thermal atomic layer deposition of Rh on Rh(111) from RhH(PF3)4 and O3, with RhH(PF3)4 dosed first, doses: 10 Pa for 2 s then 100 Pa for 10 s, with 5 s purges | a mean-field microkinetic model on optB88-vdW//rev-vdW-DF2 (worse than guessing on published processes) (remark: this model missed its lab check; unlimited, CVD-like growth from an endless supply of gas; not yet steady) | net growth per cycle (GPC) of Rh at 100 °C: 3.5 atoms/nm²